Relaxed structures from a DFT study of Ir on Al's site in Al7BN8 (Cm)

They can include metastable forms and reference structures, such as a clean host or a free molecule. Learned potentials proposed many of the starting structures, and made any amorphous part.

A periodic cell (Al41B6IrN48, charge -4), relaxed in r2SCAN with forces of up to 0.25 eV/Å left:
96
Lattice="9.7657 0 0.0055 4.8829 -9.1373 0.0027 -0.0177 0 -10.5579" pbc="T T T"
Al 4.981 -6.059 -10.539
N 12.888 -6.106 -10.543
Al 9.864 -3.083 -10.535
N 8.005 -3.038 -10.546
N 2.593 -0.004 -10.412
Al 12.257 -7.634 -9.675
N 10.347 -4.627 -9.65
Al 12.224 -4.633 -9.669
N 5.464 -4.515 -9.653
Al 7.341 -4.511 -9.672
Al 7.374 -1.509 -9.679
N 5.446 -7.555 -9.589
Al 7.337 -7.591 -9.61
Al 2.454 -1.554 -9.612
N 10.329 -1.587 -9.586
N 10.454 -7.499 -9.514
N 5.57 -1.643 -9.519
Al 9.838 -7.645 -7.851
Al 4.945 -4.552 -7.883
Al 9.828 -4.589 -7.88
Al 4.956 -1.498 -7.854
N 7.909 -7.73 -7.763
Al 4.925 -7.586 -7.846
N 12.797 -7.501 -7.756
N 3.021 -4.706 -7.815
N 7.905 -4.438 -7.812
N 7.913 -1.643 -7.761
Al 9.808 -1.556 -7.844
N 3.028 -1.414 -7.765
N 5.525 -6.065 -6.993
Al 7.368 -6.073 -6.991
N 10.575 -6.09 -6.969
B 12.194 -6.12 -6.98
Al 2.485 -3.071 -6.994
N 10.407 -3.076 -6.99
N 5.693 -3.05 -6.972
B 7.312 -3.025 -6.983
N 0.804 -0.001 -7.024
B 2.445 -0.003 -6.996
Al 7.359 -0.004 -6.952
N 5.523 -0.002 -6.936
N 12.726 -6.106 -5.381
N 7.843 -3.038 -5.385
N 2.978 -0.003 -5.389
Al 4.856 -6.088 -5.281
N 8.011 -6.059 -5.279
N 3.128 -3.084 -5.282
Al 9.738 -3.053 -5.278
Al 0.106 -0.002 -5.263
Al 9.883 -6.101 -5.221
Al 5.001 -3.04 -5.224
Al 4.879 -0.003 -5.217
N 7.99 -0.003 -5.218
N 5.511 -7.584 -4.426
Al 7.379 -7.556 -4.391
N 5.488 -4.605 -4.354
Al 7.367 -4.593 -4.354
Al 2.485 -4.55 -4.356
N 10.371 -4.535 -4.35
Al 2.496 -1.587 -4.393
N 10.394 -1.557 -4.423
Al 12.229 -7.658 -4.289
N 10.338 -7.63 -4.305
N 5.457 -1.511 -4.307
Al 7.348 -1.486 -4.292
N 12.98 -7.666 -2.553
Al 5.078 -7.605 -2.608
N 7.803 -7.358 -2.596
Al 9.83 -4.603 -2.566
Al 4.947 -4.537 -2.569
N 2.921 -1.784 -2.6
N 8.099 -1.483 -2.558
Al 9.959 -1.537 -2.604
N 7.925 -4.666 -2.535
N 3.045 -4.479 -2.537
Al 9.793 -7.709 -2.398
Al 4.91 -1.431 -2.399
N 6.14 0.001 -1.989
B 7.313 -6.086 -1.768
B 2.43 -3.057 -1.768
N 0.731 -0.002 -1.799
B 12.431 -9.134 -1.716
N 5.702 -6.051 -1.731
N 10.455 -6.085 -1.732
Al 12.29 -6.125 -1.715
N 5.572 -3.055 -1.733
N 10.587 -3.088 -1.726
Al 7.407 -3.019 -1.717
Al 2.638 -0.003 -1.696
Ir 4.7 0 -0.468
N 7.85 -6.065 -0.112
N 2.969 -3.078 -0.114
N 8.058 -0.002 -0.124
Al 9.757 -6.227 -0.021
Al 4.875 -2.917 -0.022
Al 0.245 -0.003 -0.002

A periodic cell (Al41B6IrN48, charge -3, atomic moments summing to 0.9 μB), relaxed in r2SCAN with forces of up to 0.22 eV/Å left:
96
Lattice="9.7657 0 0.0055 4.8829 -9.1373 0.0027 -0.0177 0 -10.5579" pbc="T T T"
Al 0.146 -0.006 -10.555
Al 4.98 -6.08 -10.533
N 12.881 -6.114 -10.533
Al 9.866 -3.069 -10.53
N 8.003 -3.04 -10.536
N 2.793 -0.008 -10.408
Al 12.228 -7.635 -9.669
Al 2.465 -4.628 -9.667
Al 7.347 -4.523 -9.663
Al 7.35 -1.522 -9.665
N 5.466 -7.591 -9.601
Al 7.347 -7.609 -9.603
N 10.352 -4.612 -9.645
N 5.469 -4.538 -9.646
N 10.35 -1.558 -9.596
Al 2.466 -1.541 -9.604
N 10.404 -7.514 -9.541
N 5.536 -1.642 -9.541
Al 4.924 -7.594 -7.851
Al 9.827 -7.645 -7.85
Al 4.942 -4.559 -7.874
Al 9.825 -4.583 -7.874
Al 4.948 -1.501 -7.858
N 7.902 -7.733 -7.754
N 12.789 -7.504 -7.77
N 3.019 -4.706 -7.809
N 7.903 -4.441 -7.807
N 7.909 -1.645 -7.767
Al 9.809 -1.551 -7.847
N 3.023 -1.414 -7.757
N 5.519 -6.074 -6.993
Al 7.363 -6.076 -6.985
N 10.573 -6.093 -6.98
B 12.192 -6.116 -6.986
Al 2.482 -3.068 -6.986
N 10.404 -3.07 -6.989
N 5.691 -3.049 -6.976
B 7.311 -3.027 -6.985
N 0.799 -0.003 -7.019
B 2.442 -0.003 -6.992
Al 7.356 -0.005 -6.956
N 5.52 -0.004 -6.944
N 12.723 -6.107 -5.381
N 7.841 -3.035 -5.38
N 2.973 -0.003 -5.383
Al 4.853 -6.09 -5.28
N 8.008 -6.06 -5.273
N 3.126 -3.078 -5.272
Al 9.737 -3.05 -5.277
Al 0.103 -0.001 -5.261
Al 9.881 -6.094 -5.232
Al 4.999 -3.043 -5.23
Al 4.873 -0.002 -5.229
N 7.988 -0.003 -5.221
N 5.503 -7.586 -4.412
Al 7.368 -7.557 -4.393
N 5.485 -4.605 -4.353
Al 7.365 -4.592 -4.354
Al 2.484 -4.549 -4.356
N 10.37 -4.534 -4.352
Al 2.484 -1.582 -4.393
N 10.384 -1.554 -4.405
Al 12.235 -7.657 -4.297
N 10.339 -7.628 -4.315
N 5.46 -1.508 -4.306
Al 7.356 -1.484 -4.297
Al 5.077 -7.608 -2.596
N 7.801 -7.36 -2.589
Al 9.83 -4.589 -2.57
Al 4.947 -4.543 -2.569
N 2.922 -1.772 -2.588
Al 9.965 -1.528 -2.588
Al 9.762 -7.652 -2.473
N 12.972 -7.681 -2.542
N 7.923 -4.659 -2.531
N 3.042 -4.476 -2.53
Al 4.866 -1.482 -2.469
N 8.089 -1.456 -2.533
N 11.052 -9.12 -1.993
N 5.626 -9.135 -1.755
B 7.309 -6.081 -1.756
B 2.43 -3.064 -1.754
Al 7.53 -9.132 -1.683
N 5.7 -6.053 -1.725
N 10.449 -6.078 -1.737
Al 12.288 -6.123 -1.708
N 10.587 -3.081 -1.72
N 5.563 -3.049 -1.731
Al 7.403 -3.022 -1.707
B 7.596 -0.029 -1.726
Ir 9.707 -9.104 -0.567
N 7.856 -6.075 -0.113
N 2.978 -3.072 -0.115
N 8.027 -0.013 -0.115
Al 9.76 -6.18 -0.017
Al 4.884 -2.971 -0.006

A periodic cell (Al41B6IrN48, charge -1, atomic moments summing to 0.8 μB), relaxed in r2SCAN with forces of up to 0.31 eV/Å left:
96
Lattice="9.7657 0 0.0055 4.8829 -9.1373 0.0027 -0.0177 0 -10.5579" pbc="T T T"
Al 5.001 -6.104 -10.532
N 12.887 -6.109 -10.526
N 8.005 -3.033 -10.528
Al 9.884 -3.038 -10.528
N 3.1 -0.003 -10.509
Al 2.478 -4.606 -9.657
Al 7.361 -4.537 -9.654
N 5.487 -7.653 -9.635
Al 7.394 -7.647 -9.624
Al 12.194 -7.567 -9.603
N 5.482 -4.558 -9.645
N 10.364 -4.583 -9.642
Al 7.311 -1.575 -9.606
Al 2.51 -1.496 -9.626
N 10.369 -1.488 -9.631
N 10.348 -7.464 -9.472
N 5.465 -1.676 -9.476
Al 4.945 -7.607 -7.857
Al 4.944 -4.576 -7.869
Al 9.828 -4.566 -7.866
Al 9.827 -1.535 -7.853
N 7.886 -7.749 -7.758
Al 9.799 -7.628 -7.779
N 12.799 -7.493 -7.774
N 3.023 -4.692 -7.806
N 7.908 -4.453 -7.804
N 7.915 -1.652 -7.777
Al 4.917 -1.514 -7.783
N 3.005 -1.396 -7.76
N 5.524 -6.089 -6.996
Al 7.361 -6.089 -6.975
N 10.582 -6.068 -6.983
B 12.205 -6.086 -6.981
Al 2.478 -3.056 -6.977
N 5.699 -3.072 -6.985
B 7.322 -3.058 -6.984
N 10.407 -3.052 -6.993
N 0.8 -0.002 -7.007
B 2.431 -0.004 -6.983
Al 7.368 -0.003 -6.972
N 5.53 -0.002 -6.947
N 12.746 -6.087 -5.392
N 7.863 -3.057 -5.395
N 2.981 -0.004 -5.383
Al 4.875 -6.099 -5.278
N 8.007 -6.08 -5.254
N 3.124 -3.062 -5.256
Al 4.997 -3.08 -5.252
Al 9.758 -3.043 -5.275
Al 0.117 -0.002 -5.255
Al 9.88 -6.062 -5.249
Al 4.882 -0.002 -5.236
N 8.004 -0.003 -5.243
N 5.509 -7.593 -4.371
Al 7.384 -7.583 -4.373
N 10.359 -7.597 -4.373
Al 12.241 -7.636 -4.375
Al 7.373 -4.601 -4.354
Al 2.49 -4.542 -4.357
Al 2.5 -1.559 -4.375
N 5.477 -1.544 -4.377
Al 7.359 -1.508 -4.377
N 10.391 -1.548 -4.368
N 5.494 -4.614 -4.345
N 10.377 -4.527 -4.341
N 12.873 -7.725 -2.558
Al 5.007 -7.622 -2.589
Al 9.818 -7.583 -2.564
Al 4.962 -4.568 -2.568
Al 9.844 -4.572 -2.565
Al 4.936 -1.559 -2.569
Al 9.891 -1.519 -2.586
N 7.993 -1.419 -2.56
N 7.9 -7.481 -2.531
N 7.931 -4.691 -2.516
N 3.049 -4.453 -2.519
N 3.018 -1.662 -2.534
N 5.904 -0.002 -2.191
B 7.405 -0.004 -1.937
N 5.715 -6.093 -1.731
B 7.337 -6.093 -1.707
N 10.448 -6.074 -1.716
Al 12.284 -6.108 -1.699
B 2.454 -3.051 -1.709
N 5.564 -3.066 -1.717
Al 7.4 -3.036 -1.701
N 10.598 -3.046 -1.727
N 0.668 -0.001 -1.707
Al 2.537 -0.003 -1.679
Ir 10.093 -9.136 -0.3
N 7.862 -6.091 -0.125
N 2.98 -3.053 -0.128
N 7.766 -0.003 -0.113
Al 9.762 -6.124 0.004
Al 4.879 -3.019 0.003
Al 9.728 -0.002 0.005

A periodic cell (Al41B6IrN48, charge -1, atomic moments summing to 2.3 μB), relaxed in r2SCAN:
96
Lattice="9.7657 0 0.0055 4.8829 -9.1373 0.0027 -0.0177 0 -10.5579" pbc="T T T"
Al 4.987 -6.089 -10.539
N 12.888 -6.096 -10.541
Al 9.87 -3.053 -10.536
N 8.005 -3.047 -10.542
N 2.81 -0.003 -10.454
Al 12.256 -7.6 -9.652
Al 2.474 -4.617 -9.654
Al 7.356 -4.527 -9.651
Al 7.373 -1.542 -9.656
N 5.444 -7.614 -9.613
Al 7.32 -7.607 -9.604
N 10.411 -7.485 -9.555
N 5.479 -4.552 -9.644
N 10.362 -4.589 -9.642
N 5.527 -1.654 -9.559
Al 2.438 -1.536 -9.607
N 10.327 -1.527 -9.61
Al 4.947 -4.575 -7.868
Al 9.831 -4.566 -7.865
N 7.905 -7.734 -7.776
Al 4.932 -7.597 -7.843
Al 9.824 -7.63 -7.84
N 12.794 -7.493 -7.779
N 3.028 -4.7 -7.806
N 7.912 -4.444 -7.803
N 7.91 -1.651 -7.783
Al 4.942 -1.511 -7.843
Al 9.814 -1.544 -7.841
N 3.023 -1.41 -7.778
N 5.533 -6.083 -6.991
Al 7.373 -6.083 -6.975
N 10.581 -6.084 -6.997
B 12.206 -6.103 -6.994
Al 2.49 -3.061 -6.978
N 5.698 -3.056 -7
N 10.416 -3.057 -6.988
B 7.324 -3.041 -6.997
N 0.811 -0.001 -7.016
B 2.443 -0.003 -6.994
N 5.529 -0.002 -6.976
Al 7.367 -0.003 -6.974
N 12.745 -6.095 -5.391
N 7.862 -3.049 -5.394
N 2.983 -0.003 -5.394
Al 4.877 -6.093 -5.277
N 8.017 -6.082 -5.255
N 3.135 -3.061 -5.257
Al 5.01 -3.057 -5.253
Al 9.76 -3.049 -5.274
Al 0.127 -0.002 -5.258
Al 4.883 -0.003 -5.26
Al 9.893 -6.085 -5.25
N 8.013 -0.003 -5.246
N 5.513 -7.589 -4.377
Al 7.388 -7.581 -4.371
N 10.37 -7.625 -4.357
Al 12.255 -7.646 -4.355
N 5.499 -4.602 -4.353
Al 7.379 -4.6 -4.358
Al 2.497 -4.544 -4.361
Al 2.505 -1.562 -4.374
N 10.396 -1.553 -4.374
N 5.489 -1.517 -4.36
Al 7.374 -1.497 -4.357
N 10.382 -4.539 -4.35
Al 5 -7.62 -2.593
Al 9.844 -7.615 -2.55
Al 4.965 -4.559 -2.575
Al 9.848 -4.583 -2.573
Al 4.961 -1.527 -2.554
Al 9.884 -1.522 -2.59
N 12.876 -7.716 -2.542
N 7.914 -7.475 -2.531
N 7.933 -4.693 -2.521
N 3.051 -4.451 -2.523
N 3.031 -1.668 -2.534
N 7.994 -1.428 -2.544
N 5.909 -0.002 -1.976
B 7.432 -0.003 -1.777
N 5.72 -6.088 -1.734
B 7.342 -6.093 -1.716
N 10.442 -6.088 -1.716
Al 12.282 -6.104 -1.707
B 2.459 -3.05 -1.718
N 5.559 -3.053 -1.718
N 10.603 -3.052 -1.731
Al 7.399 -3.04 -1.709
N 0.675 -0.002 -1.746
Al 2.53 -0.003 -1.689
Ir 4.866 0 -0.194
N 7.861 -6.086 -0.115
N 2.979 -3.057 -0.118
N 7.915 -0.003 -0.14
Al 9.763 -6.111 0.002
Al 4.88 -3.031 -0.001
Al 0.056 -0.002 -0.005

A periodic cell (Al41B6IrN48, charge +1, atomic moments summing to 0.8 μB), relaxed in r2SCAN with forces of up to 0.29 eV/Å left:
96
Lattice="9.7657 0 0.0055 4.8829 -9.1373 0.0027 -0.0177 0 -10.5579" pbc="T T T"
Al 5.011 -6.1 -10.537
N 12.897 -6.093 -10.531
N 8.014 -3.05 -10.533
Al 9.894 -3.042 -10.533
N 3.18 -0.003 -10.535
Al 9.71 -0.002 -10.547
N 5.481 -7.657 -9.638
Al 7.383 -7.649 -9.632
Al 12.269 -7.534 -9.583
Al 2.48 -4.602 -9.645
N 5.483 -4.55 -9.635
N 10.367 -4.591 -9.632
Al 7.362 -4.542 -9.642
Al 7.386 -1.609 -9.585
Al 2.499 -1.494 -9.634
N 10.362 -1.484 -9.634
N 10.372 -7.485 -9.526
N 5.49 -1.653 -9.53
Al 4.942 -4.584 -7.857
Al 9.825 -4.557 -7.854
N 7.894 -7.746 -7.781
Al 4.96 -7.609 -7.845
Al 9.791 -7.624 -7.78
N 12.81 -7.489 -7.773
N 3.026 -4.697 -7.803
N 7.91 -4.448 -7.801
N 7.925 -1.655 -7.774
Al 4.91 -1.518 -7.784
Al 9.842 -1.533 -7.841
N 3.013 -1.398 -7.784
N 5.532 -6.09 -6.992
Al 7.366 -6.087 -6.975
N 10.583 -6.082 -7.006
B 12.215 -6.083 -6.982
Al 2.483 -3.058 -6.978
N 5.701 -3.058 -7.008
B 7.332 -3.061 -6.984
N 10.414 -3.051 -6.989
N 0.815 -0.002 -7.007
B 2.434 -0.005 -6.987
N 5.537 -0.002 -6.981
Al 7.38 -0.003 -6.974
N 12.742 -6.085 -5.396
N 7.859 -3.059 -5.399
N 2.98 -0.003 -5.397
Al 4.874 -6.094 -5.276
N 8.014 -6.091 -5.254
Al 9.888 -6.071 -5.259
N 3.132 -3.051 -5.257
Al 5.005 -3.07 -5.261
Al 9.757 -3.048 -5.273
Al 0.119 -0.001 -5.257
Al 4.878 -0.003 -5.266
N 8.011 -0.003 -5.251
N 5.496 -7.592 -4.363
Al 7.368 -7.586 -4.382
N 10.379 -7.622 -4.381
Al 12.261 -7.638 -4.386
Al 7.374 -4.607 -4.361
Al 2.491 -4.537 -4.364
Al 2.484 -1.557 -4.384
N 5.497 -1.519 -4.383
Al 7.379 -1.505 -4.388
N 10.378 -1.548 -4.36
N 5.493 -4.602 -4.348
N 10.377 -4.539 -4.346
Al 4.983 -7.622 -2.587
Al 9.794 -7.555 -2.637
Al 4.957 -4.563 -2.575
Al 9.839 -4.577 -2.574
Al 4.91 -1.586 -2.639
Al 9.867 -1.519 -2.585
N 12.833 -7.749 -2.542
N 7.906 -7.492 -2.528
N 7.922 -4.694 -2.514
N 3.039 -4.45 -2.516
N 3.022 -1.653 -2.531
N 7.952 -1.395 -2.543
N 5.796 -0.001 -1.994
B 7.387 -0.003 -1.904
N 5.708 -6.089 -1.736
B 7.327 -6.084 -1.715
N 10.425 -6.107 -1.709
Al 12.273 -6.105 -1.699
B 2.444 -3.061 -1.718
N 10.59 -3.051 -1.733
N 5.543 -3.033 -1.71
Al 7.391 -3.039 -1.702
N 0.653 -0.001 -1.697
Al 2.509 -0.004 -1.703
Ir 10.203 -9.134 -0.085
N 7.854 -6.095 -0.123
N 2.971 -3.048 -0.126
N 7.722 -0.004 -0.107
Al 9.734 -6.058 -0.006
Al 4.851 -3.083 -0.006

A periodic cell (Al41B6IrN48, charge +3, atomic moments summing to 0.8 μB), relaxed in r2SCAN with forces of up to 0.32 eV/Å left:
96
Lattice="9.7657 0 0.0055 4.8829 -9.1373 0.0027 -0.0177 0 -10.5579" pbc="T T T"
Ir 10.184 -9.128 -10.517
Al 14.618 -9.135 -10.54
Al 5.025 -6.09 -10.544
N 12.907 -6.075 -10.535
N 8.024 -3.058 -10.537
Al 9.906 -3.042 -10.54
N 3.255 -0.003 -10.537
N 5.483 -7.652 -9.635
Al 7.367 -7.622 -9.618
N 10.385 -7.495 -9.603
Al 12.353 -7.515 -9.577
Al 2.481 -4.601 -9.63
N 10.369 -4.594 -9.63
N 5.488 -4.539 -9.632
Al 7.365 -4.535 -9.628
N 5.507 -1.639 -9.607
Al 7.468 -1.618 -9.58
Al 2.482 -1.514 -9.618
N 10.363 -1.48 -9.631
N 7.913 -7.735 -7.802
Al 4.973 -7.605 -7.831
Al 9.797 -7.606 -7.758
N 12.813 -7.484 -7.771
N 3.033 -4.702 -7.799
Al 4.945 -4.586 -7.849
Al 9.828 -4.547 -7.847
N 7.916 -4.433 -7.797
N 7.928 -1.651 -7.773
Al 4.914 -1.526 -7.762
Al 9.853 -1.53 -7.828
N 3.03 -1.402 -7.803
N 5.716 -9.136 -7.006
N 10.426 -9.135 -7.001
N 5.545 -6.088 -6.992
Al 7.378 -6.068 -6.971
N 10.593 -6.084 -7.017
B 12.229 -6.079 -6.976
Al 2.493 -3.067 -6.972
B 7.345 -3.057 -6.979
N 5.709 -3.047 -7.02
N 10.426 -3.045 -6.989
B 2.442 -0.004 -6.981
Al 7.389 0.001 -6.969
N 12.744 -6.084 -5.397
N 7.86 -3.052 -5.399
N 2.983 0 -5.414
Al 5.007 -9.135 -5.253
N 12.901 -9.136 -5.252
Al 4.879 -6.089 -5.277
N 8.029 -6.094 -5.255
Al 9.901 -6.075 -5.254
Al 5.018 -3.058 -5.256
N 3.146 -3.041 -5.258
Al 9.761 -3.045 -5.273
Al 4.878 0.001 -5.271
N 5.492 -7.589 -4.357
Al 7.363 -7.582 -4.392
N 10.389 -7.639 -4.361
Al 12.274 -7.64 -4.383
N 5.502 -4.596 -4.358
Al 7.381 -4.606 -4.368
Al 2.499 -4.529 -4.37
N 10.386 -4.537 -4.356
Al 2.48 -1.554 -4.393
N 5.507 -1.494 -4.362
Al 7.391 -1.495 -4.383
N 10.374 -1.544 -4.355
Al 4.983 -7.622 -2.583
Al 9.778 -7.526 -2.64
Al 4.963 -4.566 -2.593
Al 9.845 -4.567 -2.592
Al 4.895 -1.608 -2.641
Al 9.869 -1.512 -2.58
N 12.819 -7.76 -2.519
N 7.904 -7.489 -2.527
N 7.925 -4.698 -2.514
N 3.043 -4.439 -2.517
N 3.021 -1.648 -2.53
N 7.94 -1.375 -2.52
B 7.418 0 -1.863
N 10.656 -9.136 -1.825
N 5.55 -9.135 -1.682
N 5.711 -6.086 -1.74
B 7.323 -6.079 -1.735
N 10.43 -6.097 -1.717
Al 12.277 -6.09 -1.702
B 2.44 -3.061 -1.735
N 5.548 -3.035 -1.719
Al 7.395 -3.045 -1.705
N 10.593 -3.049 -1.735
Al 2.513 0 -1.734
N 12.603 -9.135 -0.071
N 7.848 -6.1 -0.119
N 2.967 -3.038 -0.123
Al 9.716 -6 -0.046
Al 4.833 -3.133 -0.048

A periodic cell (Al41B6IrN48, charge +4, atomic moments summing to 1.6 μB), relaxed in r2SCAN with forces of up to 0.25 eV/Å left:
96
Lattice="9.7657 0 0.0055 4.8829 -9.1373 0.0027 -0.0177 0 -10.5579" pbc="T T T"
N 12.923 -6.09 -10.535
N 8.022 -3.028 -10.54
Al 9.895 -3.04 -10.531
Al 9.645 -0.05 -10.524
N 3.07 -0.01 -10.516
N 12.679 -9.126 -10.297
Ir 7.514 -7.581 -9.67
N 10.408 -7.552 -9.652
N 5.561 -7.605 -9.619
Al 2.506 -4.585 -9.633
N 10.383 -4.578 -9.62
N 5.501 -4.524 -9.638
Al 7.355 -4.432 -9.583
Al 2.441 -1.56 -9.569
N 5.499 -1.548 -9.621
N 10.353 -1.49 -9.597
Al 12.326 -7.497 -9.514
Al 7.409 -1.62 -9.502
N 8.051 -7.395 -7.952
Al 9.997 -7.563 -7.856
Al 4.946 -4.566 -7.852
N 3.049 -4.706 -7.796
Al 9.847 -4.541 -7.839
N 7.929 -4.36 -7.787
Al 9.799 -1.58 -7.821
Al 4.946 -1.503 -7.845
Al 4.981 -7.616 -7.749
N 12.841 -7.457 -7.718
N 7.909 -1.681 -7.707
N 2.998 -1.418 -7.729
N 10.405 -9.111 -7.013
N 5.556 -6.078 -6.982
N 10.624 -6.053 -6.998
N 10.43 -3.054 -6.962
N 5.689 -3.038 -7.009
B 7.336 -3.019 -6.957
N 0.839 -0.063 -6.972
Al 7.375 -0.006 -6.976
B 12.257 -6.054 -6.949
Al 7.359 -5.901 -6.938
Al 2.491 -3.123 -6.934
B 2.307 -0.419 -6.762
N 12.745 -6.068 -5.385
N 7.854 -3.068 -5.382
N 2.945 -0.072 -5.416
Al 4.87 -6.085 -5.256
N 8.013 -6.101 -5.265
Al 9.888 -6.08 -5.259
Al 4.993 -3.059 -5.256
Al 9.751 -3.057 -5.252
Al 4.866 -0.017 -5.296
N 7.986 -0.005 -5.257
N 3.122 -3.067 -5.223
Al 0.074 -0.02 -5.211
N 5.481 -7.604 -4.365
Al 7.344 -7.603 -4.428
N 10.339 -7.643 -4.387
Al 12.22 -7.625 -4.44
N 5.494 -4.597 -4.351
Al 7.365 -4.6 -4.366
N 5.466 -1.505 -4.373
Al 7.338 -1.52 -4.428
N 10.364 -4.551 -4.34
Al 2.474 -4.545 -4.339
Al 2.468 -1.612 -4.318
N 10.365 -1.555 -4.329
N 12.773 -7.774 -2.584
Al 4.929 -7.64 -2.602
Al 9.803 -7.581 -2.621
Al 9.836 -4.577 -2.577
Al 4.93 -4.528 -2.594
Al 4.925 -1.55 -2.602
Al 9.821 -1.514 -2.568
N 7.893 -1.363 -2.574
N 7.879 -7.48 -2.547
N 7.899 -4.714 -2.517
N 3.021 -4.441 -2.494
N 3.018 -1.641 -2.483
B 7.256 0 -2.199
N 10.637 -9.128 -1.867
B 7.272 -6.082 -1.943
N 5.703 -6.092 -1.774
Al 2.435 0.001 -1.771
N 5.484 -9.128 -1.667
N 10.421 -6.103 -1.728
Al 12.264 -6.109 -1.71
B 2.432 -3.057 -1.701
N 5.53 -3.032 -1.714
Al 7.358 -3.028 -1.698
N 10.571 -3.043 -1.724
N 7.891 -6.038 -0.143
N 2.976 -3.027 -0.099
Al 9.891 -6.053 -0.005
Al 5.025 -6.013 -0.025
Al 4.877 -3.011 -0.002
Al 5.748 0.001 -0.019

A periodic cell (Al41B6IrN48, charge +3, atomic moments summing to 0.8 μB), relaxed in r2SCAN with forces of up to 0.28 eV/Å left:
96
Lattice="9.7657 0 0.0055 4.8829 -9.1373 0.0027 -0.0177 0 -10.5579" pbc="T T T"
N 12.918 -6.105 -10.543
N 8.026 -3.028 -10.549
Al 9.898 -3.045 -10.548
Ir 7.577 -7.613 -9.661
N 10.341 -7.585 -9.679
Al 12.275 -7.589 -9.665
N 5.578 -7.617 -9.649
Al 2.509 -4.614 -9.644
N 10.39 -4.587 -9.633
N 5.5 -4.541 -9.64
Al 7.356 -4.444 -9.614
Al 2.459 -1.565 -9.604
N 5.484 -1.554 -9.63
Al 7.378 -1.551 -9.641
N 10.374 -1.492 -9.624
N 8.099 -7.307 -7.951
Al 10.017 -7.56 -7.855
Al 4.947 -4.575 -7.863
Al 9.843 -4.541 -7.858
Al 9.795 -1.575 -7.859
Al 4.986 -7.632 -7.809
N 12.834 -7.532 -7.836
N 3.05 -4.715 -7.801
N 7.925 -4.346 -7.8
N 7.902 -1.64 -7.802
Al 4.963 -1.513 -7.846
N 3.009 -1.419 -7.749
N 10.412 -9.116 -7.014
N 5.548 -6.094 -7.003
N 10.639 -6.048 -7.007
B 12.25 -6.039 -6.967
Al 2.494 -3.123 -6.952
N 5.697 -3.042 -7.02
B 7.337 -3.01 -6.999
N 10.429 -3.047 -6.987
N 0.855 -0.07 -6.988
Al 7.385 -0.011 -6.986
Al 7.351 -5.887 -6.945
B 2.315 -0.427 -6.77
N 12.755 -6.098 -5.407
N 7.862 -3.044 -5.404
N 2.957 -0.075 -5.425
Al 4.88 -6.098 -5.275
N 8.03 -6.093 -5.275
Al 9.909 -6.09 -5.259
Al 5.019 -3.057 -5.259
Al 9.758 -3.051 -5.27
Al 4.882 -0.018 -5.294
N 8.007 -0.009 -5.266
N 3.141 -3.072 -5.246
Al 0.096 -0.018 -5.22
N 10.363 -7.653 -4.383
Al 12.25 -7.655 -4.384
N 5.504 -7.602 -4.375
Al 7.37 -7.592 -4.416
Al 2.496 -4.555 -4.36
N 5.509 -4.604 -4.368
Al 7.384 -4.592 -4.371
N 10.382 -4.547 -4.363
N 5.491 -1.503 -4.373
Al 7.371 -1.498 -4.373
Al 2.49 -1.623 -4.324
N 10.385 -1.56 -4.344
Al 4.949 -7.633 -2.605
Al 9.85 -7.601 -2.607
Al 9.856 -4.579 -2.594
Al 4.958 -4.544 -2.599
Al 4.976 -1.544 -2.597
Al 9.832 -1.524 -2.577
N 12.807 -7.751 -2.54
N 7.918 -7.485 -2.549
N 7.925 -4.71 -2.528
N 3.047 -4.44 -2.518
N 3.055 -1.658 -2.502
N 7.924 -1.395 -2.529
B 7.308 -6.079 -1.862
N 10.607 -9.136 -1.774
N 5.718 -6.095 -1.775
Al 2.48 -0.006 -1.798
B 7.361 -0.003 -1.777
N 5.546 -9.135 -1.722
N 10.452 -6.095 -1.746
Al 12.291 -6.1 -1.724
B 2.458 -3.065 -1.724
N 5.552 -3.047 -1.719
Al 7.387 -3.042 -1.712
N 10.6 -3.05 -1.737
N 7.917 -6.001 -0.194
N 12.757 -9.133 -0.121
N 2.992 -3.05 -0.11
Al 5.038 -6.045 -0.026
Al 9.856 -6.043 -0.042
Al 4.89 -3.046 -0.011
N 3.183 -0.061 -0.02
Al 5.154 -0.035 -0.023
Al 9.768 -0.041 -0.025
